- Mn-Ni-Al compound MnNi₃Al₄ (P4/mmm): r²SCAN nearest neighbours (Ni–Al) 2.47 Å, nearest neighbours (Mn–Al) 2.65 Å
- lithium silver rhodium bromide LiAg₂RhBr₆ (R3): r²SCAN+rVV10 nearest neighbours (Rh–Br) 2.50 Å, nearest neighbours (Li–Br) 2.63 Å, nearest neighbours (Ag–Br) 2.78 Å
- niobium copper silicide NbCuSi (P4/nmm): r²SCAN nearest neighbours (Cu–Si) 2.38 Å, nearest neighbours (Nb–Si) 2.62 Å
- CaZn2As2 (P-3m1): r²SCAN nearest neighbours (Zn–As) 2.51 Å, nearest neighbours (Ca–As) 3.00 Å
- YTiGe (P4/nmm): r²SCAN nearest neighbours (Ti–Ge) 2.75 Å, nearest neighbours (Y–Ge) 2.98 Å
- Sc-Pd-Pt-Ga compound Sc₃PdPt₂Ga₃ (P-62m): r²SCAN nearest neighbours (Pd–Ga) 2.60 Å, nearest neighbours (Pt–Ga) 2.67 Å, nearest neighbours (Sc–Pt) 2.79 Å
- MgGeP (P-3m1): r²SCAN nearest neighbours (Ge–P) 2.33 Å, nearest neighbours (Mg–P) 2.50 Å
- chromium silicide Cr₃Si (Pm-3n): r²SCAN nearest neighbours (Cr–Cr) 2.25 Å, nearest neighbours (Cr–Si) 2.52 Å
- Mg2ZnWN4 (I-42m): r²SCAN nearest neighbours (W–N) 1.87 Å, nearest neighbours (Mg–N) 2.07 Å, nearest neighbours (Zn–N) 2.07 Å
- Ba-Sr-Au compound Ba₄Sr₃Au (P4/mmm): r²SCAN nearest neighbours (Ba–Au) 3.47 Å, nearest neighbours (Ba–Ba) 3.72 Å, nearest neighbours (Sr–Sr) 4.15 Å
- calcium hafnium tin oxide Ca₂HfSnO₆ (P2₁/c): r²SCAN nearest neighbours (Sn–O) 2.06 Å, nearest neighbours (Hf–O) 2.08 Å, nearest neighbours (Ca–O) 2.33 Å
- lanthanum rhodium iridium boride LaRhIr₂B (P4/mmm): r²SCAN nearest neighbours (Ir–B) 2.12 Å, nearest neighbours (Rh–B) 2.17 Å, nearest neighbours (La–Rh) 3.00 Å
- TlSrInF6 (Imma): r²SCAN nearest neighbours (In–F) 2.05 Å, nearest neighbours (Sr–F) 2.38 Å, nearest neighbours (Tl–F) 2.81 Å
- Ca-In-Sn-Bi compound CaInSnBi (Pmmm): r²SCAN+rVV10 nearest neighbours (Ca–Bi) 3.32 Å, nearest neighbours (In–Sn) 3.32 Å
- Mg2Au2Zn (P4/mbm): r²SCAN nearest neighbours (Au–Zn) 2.70 Å, nearest neighbours (Mg–Au) 2.70 Å
- yttrium scandium sulfide Y₄Sc₃S₈ (C2/m): r²SCAN nearest neighbours (Sc–S) 2.64 Å, nearest neighbours (Y–S) 2.69 Å
- scandium niobium carbide ScNb₄C₄ (I4/m): r²SCAN nearest neighbours (Nb–C) 2.09 Å, nearest neighbours (Sc–C) 2.29 Å
- Fe-Ni-Cu compound Fe₅Ni₅Cu₂ (C2/m): r²SCAN nearest neighbours (Fe–Ni) 2.48 Å, nearest neighbours (Ni–Cu) 2.50 Å
- RbNTeO₃F₄ (P-1): r²SCAN nearest neighbours (N–O) 1.23 Å, nearest neighbours (Te–F) 1.89 Å, nearest neighbours (Rb–F) 2.79 Å
- Ni6PdO8 (Fm-3m): r²SCAN+U nearest neighbours (Pd–O) 1.99 Å, nearest neighbours (Ni–O) 2.10 Å
- chromium tin sulfide CrSnS₂ (R-3m): r²SCAN nearest neighbours (Cr–S) 2.38 Å, nearest neighbours (Sn–S) 2.74 Å
- Ba-Ag-Au compound Ba₈Ag₃Au (R-3m): r²SCAN+rVV10 nearest neighbours (Ba–Au) 3.26 Å, nearest neighbours (Ba–Ag) 3.32 Å
- cesium thallium magnesium fluoride CsTl₂MgF₅ (Immm): r²SCAN nearest neighbours (Mg–F) 1.99 Å, nearest neighbours (Tl–F) 2.74 Å, nearest neighbours (Cs–F) 3.11 Å
- YAgS2 (Pnma): r²SCAN nearest neighbours (Ag–S) 2.51 Å, nearest neighbours (Y–S) 2.76 Å
- Y-Ni-Zn compound Y₂NiZn (P2₁/m): r²SCAN nearest neighbours (Ni–Zn) 2.68 Å, nearest neighbours (Y–Ni) 2.75 Å, nearest neighbours (Y–Zn) 2.89 Å
- MgAu8 (I4/mmm): r²SCAN nearest neighbours (Au–Au) 2.85 Å, nearest neighbours (Mg–Au) 2.88 Å
- HfTaO₃N (P2₁): r²SCAN nearest neighbours (Ta–O) 1.95 Å, nearest neighbours (Hf–O) 2.04 Å, nearest neighbours (Ta–N) 2.04 Å
- copper chromium oxide CuCrO₄ (C2/c): r²SCAN nearest neighbours (Cr–O) 1.64 Å, nearest neighbours (Cu–O) 1.88 Å
- calcium platinum copper antimonide Ca₂Pt₄CuSb₃ (P-4m2): r²SCAN nearest neighbours (Pt–Sb) 2.55 Å, nearest neighbours (Pt–Cu) 2.59 Å, nearest neighbours (Ca–Cu) 3.42 Å
- cesium silver ytterbium bromide Cs₂AgYbBr₆ (Fm-3m): r²SCAN+rVV10 nearest neighbours (Yb–Br) 2.75 Å, nearest neighbours (Ag–Br) 2.79 Å, nearest neighbours (Cs–Br) 3.91 Å
- Er-Ag-Ga compound Er₃Ag₃Ga₈ (Immm): r²SCAN nearest neighbours (Ga–Ga) 2.47 Å, nearest neighbours (Ag–Ga) 2.62 Å, nearest neighbours (Er–Ga) 3.05 Å
- AgMn2Te4 (Fd-3m): r²SCAN+rVV10 nearest neighbours (Ag–Te) 2.71 Å, nearest neighbours (Mn–Te) 2.76 Å